{"compound": "CaPd6Cu6", "space_group": "C2/m", "system": "neutral Cu-on-Pd antisite (Cu_{Pd}) (site 3 of 3), 26-atom cell", "method": "GGA-PBEsol", "N(E) within ~0.4 eV of E_F [states/eV per atom]": 0.373}
{"compound": "Na2PdO3", "space_group": "C2/m", "system": "neutral Li interstitial (Li_{i}), 36-atom cell", "method": "r²SCAN", "cell spin magnetic moment [Bohr magnetons]": 1, "largest local spin magnetic moment μ_spin [Bohr magnetons]": 0.568}
{"compound": "Zr2In9", "space_group": "P-3m1", "system": "Ta replacing Zr (Ta_{Zr}), 1 in 6", "method": "r²SCAN+SOC", "energy of substitution [eV]": 2.17}
{"compound": "Zr4CoGa", "space_group": "P4/mcc", "system": "neutral missing Co atom (v_{Co}), 24-atom cell", "method": "r²SCAN", "average outward movement of the atoms coordinating the defect site [Å]": 0.031, "largest atomic shift in the host crystal [Å]": 0.033}
{"compound": "Ta3Ru2Al", "space_group": "P4/mmm", "system": "neutral missing Al atom (v_{Al}), 24-atom cell, from the pure elements", "method": "r²SCAN+D3(BJ)", "defect formation enthalpy ΔH_f [eV]": 3.11}
{"compound": "Co2FeSi", "space_group": "Fm-3m", "system": "Cd substituting for Co, 1 in 16", "method": "HSE", "N(E) within ~0.4 eV of E_F [states/eV per atom]": 0.158, "spin polarization P close to the Fermi level [%]": 22.66, "cell spin magnetic moment [Bohr magnetons]": 50.92, "largest local spin magnetic moment μ_spin [Bohr magnetons]": 3.408}
{"compound": "InAl2PSb2", "space_group": "P3m1", "method": "GGA-PBEsol", "compression modulus [GPa]": 56}
{"compound": "L21 Ni2CuSb", "system": "neutral missing Cu atom (v_{Cu}), 32-atom cell, from the pure elements", "method": "r²SCAN+rVV10", "defect formation enthalpy ΔH_f [eV]": 0.26}
{"compound": "MgCd3SeTe3", "space_group": "Pm", "method": "r²SCAN", "compression modulus [GPa]": 42}
{"compound": "Sc3TeSe", "space_group": "P21/m", "method": "GGA-PBEsol", "heat of formation [eV atom⁻¹]": -1.14}
{"compound": "CdSnAsSb", "space_group": "R3m", "method": "GGA-PBEsol", "remark": "without LO-TO splitting", "top zone-centre optical mode [cm⁻¹]": 220}
{"compound": "Zr2N2O", "space_group": "I4/mmm", "method": "SevenNet-l3i5+D3(BJ) (machine-learned potential)", "V/N [Å3/atom]": 18.1}